tetragonal strontium iron niobium oxide (Sr2FeNbO6) (P4/mmm, tetragonal)
functional: HSE03
total magnetic moment per atom: 0.49 μB per atom